{"formula": "low-density amorphous structure of InGaZnO4 at 4.75 grams per cubic centimetre", "case": "12 O atoms (those within 4 Å of the defect) at an O vacancy holding one H (charge -1; as H on metal; the missing O was bonded to 1 In, 1 Ga and 2 Zn; nearest metals Zn at 1.7 Å, Ga at 2.0 Å, Zn at 2.3 Å, In at 2.5 Å and Zn at 3.2 Å)", "xc": "r²SCAN", "remark": "not checked against measurements; a learned potential made the glass; it may ionize in a larger cell; metals trap two of the electrons, and in HSE06 such forms are almost never as stable as charge +1; without the cell's charged background, about 0.2 eV higher per unit of positive charge", "average O 1s XPS binding-energy shift (initial-state approximation, referenced to the same atoms without the defect) [eV]": -0.20}